DFT results

Compound, Space group, System, Method, Remark, Result
4H-SiC, P63mc, "Cd on C's site, 4H polytype, hexagonal (h) C site, neutral, 2 unpaired electrons, 1e20 defects/cm³", r2SCAN + T-matrix and Boltzmann transport, this method missed its lab check; leaves out scattering by the defect's spin or reorientation, lattice thermal conductivity perpendicular to the c axis at 300 K 122 W m⁻¹ K⁻¹; c-axis lattice thermal conductivity κ_L at 300 K 113 W m⁻¹ K⁻¹
wurtzite indium nitride, "P6_3mc, no. 186", "Y-for-In substitution, isotropic average, with 1e20 neutral defects per cm³", r2SCAN + T-matrix and Boltzmann transport, this method missed its lab check, lattice thermal conductivity at 300 K with defect scattering from the mass difference only 103 W m⁻¹ K⁻¹; lattice thermal conductivity at 300 K with defect scattering from force-constant changes only 95.3 W m⁻¹ K⁻¹
w-aluminum nitride, -, "Ta-for-Al substitution, defect charge +1, spin moment 1 μ_B, scattering by free carriers excluded, direction-averaged", PBEsol (partly with r2SCAN force constants) + T-matrix and Boltzmann transport, "the same calculation in r2SCAN missed its lab check on dopants that give free carriers; the defect's scattering is probably a little low; leaves out scattering by the defect's spin or reorientation; from a small supercell, whose images affect the defect strongly; the force constants are rough; sensitive to a small gap between the defect's levels", "lattice thermal conductivity at 300 K for a defect concentration of 1 × 10¹⁷ cm⁻³ 309 W m⁻¹ K⁻¹; lattice thermal conductivity at 300 K for a defect concentration of 1 × 10¹⁸ cm⁻³ 287 W m⁻¹ K⁻¹; κ_ph (T = 300 K, n_def = 1 × 10¹⁹ cm⁻³) 216 W m⁻¹ K⁻¹; κ_latt(300 K) at a defect concentration of 1×10²⁰ cm⁻³ 94.6 W m⁻¹ K⁻¹; κ_lat(300 K) at a defect concentration of 1×10²¹ cm⁻³ 23.1 W m⁻¹ K⁻¹"